{"formula": "amorphous InGaZnO4 cooled from the melt at 3 K/ps", "case": "In atom (bonded to 6 O; 3.63 Å from the defect) at an O vacancy holding one H (charge -1; as H on metal; the missing O was bonded to 1 In, 1 Ga and 2 Zn; nearest metals Ga at 1.7 Å, Zn at 1.9 Å, In at 2.4 Å, Zn at 2.5 Å and Ga at 3.5 Å)", "xc": "r²SCAN", "remark": "such values missed their lab check, which had only other elements; a learned potential made the glass; it may ionize in a larger cell; metals trap two of the electrons, and in HSE06 such forms are almost never as stable as charge +1", "quadrupole coupling C_Q of ¹¹⁵In [MHz]": -162, "field-gradient asymmetry η": 0.80}